At the r2SCAN+rVV10 level, α-PbO2-type TiO2 with 3 V for Ti and 1 Li for Ti in 16 formula units (lowest arrangement found, stress-free) (remark: this method missed its lab check; these methods wrongly put other TiO2 phases below rutile; the α-PbO2-type cell's phonons weren't tested) shows a relative energy (rutile = 0) of -20.9 meV per formula unit.

According to HSE06 on r2SCAN+rVV10 geometries, substitutionally doped TiO2 (α-PbO2 prototype, 8 formula units) with Al occupying 2 of the Ti sites and Cl occupying 2 of the O sites (stress-free, lowest-energy arrangement identified) (remark: the same calculation in r2SCAN+rVV10 missed its lab check; the α-PbO2-type cell is partly reconstructed; these methods wrongly put other TiO2 phases below rutile; the α-PbO2-type cell's phonons weren't tested) has a relative energy (rutile = 0) of -41.1 meV per formula unit.

At the PBEsol level, zinc- and antimony-doped TiO2 anatase (2 Zn and 4 Sb in place of titanium in 12 formula units) (stress-free, lowest-energy arrangement identified) (remark: the same calculation in r2SCAN+rVV10 missed its lab check; these methods wrongly put other TiO2 phases below rutile) shows a relative energy (rutile = 0) of 62.7 meV per formula unit.

According to PBEsol, beryllium- and antimony-doped TiO2 anatase (1 Be and 2 Sb in place of titanium in 16 formula units) (stress-free, lowest-energy arrangement identified) (remark: the same calculation in r2SCAN+rVV10 missed its lab check; the rutile cell is partly reconstructed; the rutile cell can't hold a distortion that may lower it; these methods wrongly put other TiO2 phases below rutile) has a relative energy (rutile = 0) of 8.5 meV per formula unit.